a free-standing (001) film of 2 cation layers cut from antipolar orthorhombic (Pbca) Hf0.5Zr0.5O2 (indexed on a 10.0 × 5.2 × 5.1 Å cell, Hf and Zr in alternate planes, bare) was studied in r2SCAN+rVV10 (remark: not checked against measurements; the film left that phase as it relaxed, and what it became depends on the search), where its excess normal force per unit width per face along the 5.24 Å cell edge (positive in tension) equals 0.32 N/m, its excess in-plane normal force per unit width per face perpendicular to the 5.24 Å cell edge (positive in tension) equals 1.27 N/m and its absolute in-plane excess shear stress per surface parallel to the 5.24 Å cell edge equals 0.00 N/m.